r2SCAN+U run on Sr2MnIrO6 in No. 87 finished: dNN(Mn–O) = 1.93 Å, dNN(Ir–O) = 1.94 Å, dNN(Sr–O) = 2.58 Å
r2SCAN run on CaMgInSn in No. 47 finished: dNN(Ca–Sn) = 3.24 Å, dNN(Mg–In) = 3.24 Å
r2SCAN run on BaLaZnAmO5 in Fmmm finished: dNN(Zn–O) = 1.94 Å, dNN(Am–O) = 2.29 Å, dNN(La–O) = 2.34 Å, dNN(Ba–O) = 2.89 Å
r2SCAN run on ScInAl2 in No. 123 finished: dNN(In–Al) = 2.98 Å, dNN(Sc–Al) = 2.98 Å
r2SCAN run on Sc2MgZrO in No. 123 finished: dNN(Sc–O) = 2.22 Å, dNN(Zr–O) = 2.28 Å, dNN(Mg–Zr) = 3.14 Å
r2SCAN run on LaYNi2Si2 in No. 164 finished: dNN(Ni–Si) = 2.30 Å, dNN(Y–Ni) = 3.04 Å, dNN(La–Si) = 3.19 Å
r2SCAN+rVV10 run on Ge(SO4)2·2H2O in No. 14 finished: dNN(H–O) = 1.00 Å, dNN(S–O) = 1.44 Å, dNN(Ge–O) = 1.87 Å
r2SCAN run on Rb2NbTe3O12 in R-3m finished: dNN(Te–O) = 1.93 Å, dNN(Nb–O) = 1.98 Å, dNN(Rb–O) = 3.15 Å